Simulation summary

PET-OMat-S (machine-learned potential) run on FeKCsGeTe4 in I222 finished: mean atomic volume = 37.1 A^3/atom
r²SCAN run on InGa5As3Sb3 in P3m1, +0.8% biaxial strain in the (0001) plane finished: elastic strain energy = 1.376 meV/atom, half-trace of the in-plane stress tensor (compression negative) = 1.010 GPa
HSE run on TaAlO4 in Cmmm (remark: without LO-TO splitting) finished: highest phonon wavenumber at q = 0 (without LO–TO splitting) = 868 cm^-1
r²SCAN run on Nb2VMn3 in P4/mmm finished: mean atomic volume = 13.4 A^3/atom
GW (G0W0 from r²SCAN) run on Al4As3Bi in P-43m finished: calculated direct band gap = 1.133 eV
rSCAN run on NbCu3 in Pm-3m finished: formation energy per atom = 0.39 eV atom⁻¹
HSE run on Ni2Cl5F3 in Cm (remark: not the ground state; doubtful) finished: conduction-band effective mass = 0.36 m_e
r²SCAN+rVV10 run on Zr2TiSe3H3I3 in Cm (remark: doubtful: it includes the strain energy of another functional's geometry) finished: energy relative to the composition-weighted average of ZrSeHI and TiSeHI in their R3m forms = 10.29 meV/atom
PET-OMAD-S (machine-learned potential) run on Al3In4P6Sb in Cm, shear strain of +3% between the [001] and [010] directions finished: frequency of the lowest Γ-point optical mode (negative values denote imaginary frequencies) = 48.60 cm^-1
rVV10 run on SnZrHf2Se8 in C2/m finished: DOS within ~0.4 eV of EF = 0.263 states/eV per atom
HSE run on Be2SSe in I-42d, at 4 GPa finished: calculated direct band gap = 3.619 eV
MACE-MPA-0 (machine-learned potential) run on CdSc2InN in P4/mmm finished: mean atomic volume = 18.2 A^3/atom
DFT-LDA run on ordered Ga0.75Al0.25P0.5As0.5 in R3m, (11-20) plane strained biaxially by +2% finished: elastic strain energy = 8.955 meV/atom, half-trace of the in-plane stress tensor (compression negative) = 3.341 GPa
rVV10 run on In2Se2BrI in Cm (remark: doubtful: it relaxed to a cell whose proportions differ from the given one's by over 8%) finished: formation energy per atom = -0.69 eV atom⁻¹
PET-OMAD-S+D3(BJ) (machine-learned potential) run on Li2KBN2 in I4/mmm finished: frequency of the lowest Γ-point optical mode (negative values denote imaginary frequencies) = 155.2 cm^-1, Tr(κL)/3 at 300 K = 6.814 W m-1 K-1, in-plane (⊥ c) lattice thermal conductivity at 300 K = 7.653 W m-1 K-1, lattice thermal conductivity κL along c at 300 K = 5.135 W m-1 K-1, κl,avg (300 K, no isotope scattering) = 6.914 W m-1 K-1
optB88-vdW run on HfAu3 in R-3m finished: DOS within ~0.4 eV of EF = 0.995 states/eV per atom
rVV10 run on HgSbO2F in P21/m, at the lattice parameters of CdSbO2F (remark: doubtful: a control may not isolate what it is meant to, or may not be quite as described; without LO-TO splitting) finished: highest phonon wavenumber at q = 0 (without LO–TO splitting) = 613 cm^-1
r²SCAN run on HgCs2SiSe4 in I-4 (remark: without LO-TO splitting) finished: highest phonon wavenumber at q = 0 (without LO–TO splitting) = 396 cm^-1
GGA-PBEsol run on ordered Mg0.125Cd0.25Zn0.625Te in P3m1 finished: conduction-band effective mass = 0.09 m_e
GGA-PBEsol run on Zn2Ca2OSe2F2 in I4/mmm finished: elastic stiffness c33 = 81.88 GPa, elastic stiffness c44 = 29.63 GPa, Poisson's ratio νH in the Hill approximation = 0.317, longitudinal sound velocity vl (polycrystalline) = 4.916 km s⁻¹, transverse wave speed cT in a polycrystalline solid = 2.544 km s⁻¹, Debye temperature ΘD from the average sound velocity = 338.2 K
GGA-PBEsol run on Zn2Au8ScHf in P-1 finished: frequency of the lowest Γ-point optical mode (negative values denote imaginary frequencies) = 41.93 cm^-1
HSE run on MgRbSbI6 in P312 finished: mean atomic volume = 47.0 A^3/atom
r²SCAN run on ordered Cd0.25Hg0.75S0.75Te0.25 in Pmn21 finished: mean atomic volume = 28.0 A^3/atom
SevenNet-0 (machine-learned potential) run on magnetite (Fe3O4), under uniaxial strain of -1.5% in the [001] direction (remark: without LO-TO splitting) finished: highest phonon wavenumber at q = 0 (without LO–TO splitting) = 563 cm^-1 [experiment: unstrained Fe3O4 (magnetite, Fd-3m): highest zone-centre phonon = 668 cm⁻¹ (single crystal, A1g, highest of the Raman-active modes, polarized Raman)]